First-principles data

At the HSE06 hybrid DFT level, the NiAuZn3(0 1 0) surface (space group P2_1/m, no. 11) (film thickness 3.7 Å) shows a near-Fermi-level density of states (DOS, window half-width ≈ 0.2 eV) of 0.342 states/eV per atom.

According to HSE12s, FrCs3H4O4 (space group P1, no. 1) has a theoretical VBM–CBM gap of 5.2 eV.